formula; system; method; remark; core-level Ge 2p binding-energy shift (relative to Ge on La's site at charge +1) [eV]
hexagonal La2O3; Ge on the La site neighboring Si on the La site, charge 0, atom: Ge with 3 O at 1.90 to 2.11 Å, part of the defect; HSE06 ΔSCF on r²SCAN geometries; such values missed their lab check; -1.30